First-principles data

compound & space group & theory & remark & enthalpy of formation [eV atom⁻¹] \\
\hline
Ca3InN3 & Cmcm & r2SCAN meta-GGA & - & -0.76 \\
Co$_4$Ge$_4$NbW$_3$ & Pm & r2SCAN+rVV10 & - & -0.07 \\
Al$_3$MnSi$_2$Y$_3$ & P$\bar{6}$2m & TM & not the ground state; doubtful: it includes the strain energy of another functional's geometry & -0.67 \\
Cl$_2$LiO$_4$Sb$_3$ & Amm2 & PBEsol+D3 & doubtful: it includes the strain energy of another functional's geometry & -1.49 \\